crystal, space group, case, theory, EA [eV]
barium acetylide (BaC₂), C2/c, "(111) surface, C termination above Ba, from the bulk band edges", r²SCAN, 2.52
Rh₅Sr₆O₁₅(213̄1) slab, R32, "O (out of RhO₂) termination above Sr (out of SrO), half a layer of O, Rh, SrO, RhO, 2 O and RhO₂, from the bulk band edges", r²SCAN, 3.72
BiTl₃Cl₆(001) slab, P4₂/m, "2 Cl termination above Tl₃BiCl₂, from the bulk band edges", r2SCAN+rVV10, 3.91
RuSi₂(110) slab, Cmce, "Si termination above Si and Si, from the bulk band edges", r²SCAN, 3.89